Computed values

As₂CaCd₂ (#164), (11-20) surface plane, 8.9 Å film by DFT-PBE => IP 4.25 eV
BiSbTe₃ (#160), two-dimensional crystal, 3 layers by PBE+D3(BJ) (remark: doubtful) => IP 4.67 eV
HfSSe, sheet by DFT-PBEsol => IP 5.70 eV
BiBr₂Cl₂Li (#65), two-dimensional crystal, 3 layers by PBE0@PBE => IP 7.73 eV
AsClFe (#31), (010) surface plane, 5.7 Å film by DFT-PBE (remark: doubtful) => IP 4.73 eV
In2Al2N3P (Cm), (010) surface, 8.8 Å film by DFT-HSE06 => IP 5.95 eV
InN (F-43m), (110) surface, 3.6 Å film by DFT-PBE => IP 5.44 eV
Sb2O3 (Pccn), (001) surface, 10.8 Å film by DFT-HSE06 => IP 5.97 eV
MoO₆W (#38), two-dimensional crystal, 1 layer by DFT-PBE (remark: doubtful) => IP 8.06 eV
1T-S₂Sn, two-dimensional crystal, 2 layers by revPBE+D3(BJ) => IP 6.55 eV; vs lab value: S2Sn (P-3m1): ionisation energy 6.44 eV (single crystal, 300 K, slight surface contamination, possible band bending, XPS)
chalcopyrite AlCuSe₂, (110) surface plane, 3.9 Å film by DFT-PBEsol => IP 5.86 eV
LaO₃Y (#164), (11-20) surface plane, 3.8 Å film by DFT (LDA) => IP 4.54 eV
ScCdInO4 (R3m), (11-20) surface, 8.7 Å film by DFT (LDA) => IP 5.85 eV
orthorhombic P₂Si (#55), two-dimensional crystal, 1 layer by r²SCAN+D3(BJ) => IP 5.88 eV
CGa₂S (#160), (11-20) surface plane, 7.0 Å film by HSE06@PBE => IP 5.73 eV
BiNaTe₂ (#160), (11-20) surface plane, 5.2 Å film by PBE0@PBE => IP 6.02 eV